First-principles data

Calculations on FeTaO4 (I41md) with r2SCAN+rVV10 yield a heat of formation of -2.53 eV atom⁻¹.

Calculations on BeSiP2 (I-42d) with r2SCAN with spin-orbit coupling yield a r2SCAN+SOC band gap of 1.43 eV.

Calculations on Na2RuNbO6 (P2_1/c) with r2SCAN+rVV10 yield an atomic volume of 11.1 A^3/atom.

With HSE06, we obtain for Bi3IrI2 (C2/m) a computed E_gap of 0.00 eV.